Calculated properties

[r²SCAN] monoclinic WCS (space group C2/m, #12): minimum first-shell coordination distance d_min of W = 2.187 Å, longest W bond length in the first coordination shell = 2.188 Å
[PBE+D3(BJ)] WMoS2Te2 (space group Pm): minimum first-shell coordination distance d_min of W = 2.388 Å, longest W bond length in the first coordination shell = 2.942 Å
[rVV10] monoclinic tungsten molybdenum oxide WMo3O12 (space group Pm, #6): minimum first-shell coordination distance d_min of W = 1.710 Å, longest W bond length in the first coordination shell = 2.115 Å
[r²SCAN] monoclinic intermetallic W3Mo5 (space group C2, #5): minimum first-shell coordination distance d_min of W = 2.734 Å, longest W bond length in the first coordination shell = 2.744 Å
[PBE] WMoSi4 (space group C2/m): minimum first-shell coordination distance d_min of W = 2.628 Å, longest W bond length in the first coordination shell = 2.637 Å
[PBE] monoclinic W3MoGe3Si5 (space group Cm, #8): minimum first-shell coordination distance d_min of W = 2.605 Å, longest W bond length in the first coordination shell = 2.743 Å
[PBEsol] monoclinic tantalum molybdenum tungsten arsenide TaMo2WAs6 (space group Cm, #8): minimum first-shell coordination distance d_min of W = 2.514 Å, longest W bond length in the first coordination shell = 2.561 Å
[r²SCAN] monoclinic hafnium tungsten titanium silicide HfWTi2Si4 (space group Pm, #6): minimum first-shell coordination distance d_min of W = 2.556 Å, longest W bond length in the first coordination shell = 2.684 Å